DFT results

RhSn2/diamond (001) by r²SCAN with HSE06 band edges (remark: this method failed its lab check) → ΦBn 4.53 eV, ΦBp 0.76 eV
In2O3 (0001) (corundum structure)/Rh (111) interface by r²SCAN+rVV10 with HSE06 band edges → ΦBn 0.23 eV
orthorhombic Cu3Sn (001) on a trigonal SrZn2P2 (10-11) substrate by r²SCAN+rVV10 with HSE06 band edges (remark: this method failed a lab check: a barrier's change between two metals on one substrate) → ΦBn 1.14 eV, ΦBp 0.30 eV
Si2N2O (010) (sinoite type)/Pd (111) interface by r²SCAN+rVV10 with HSE06 band edges → ΦBn 4.57 eV